Computed values

DFT-PBEsol gives Hf3Pd3BiSb2 (P-62m) (remark: doubtful: the cell and its end members may not have kept one structure) a ΔH_mix relative to HfPdSb (P-62m) and HfPdBi (P-62m) of -13.92 meV per atom. DFT-PBEsol gives LaY2IrO7 (Cmcm, No. 63) a magnetization M of 0.18 Bohr magnetons per atom.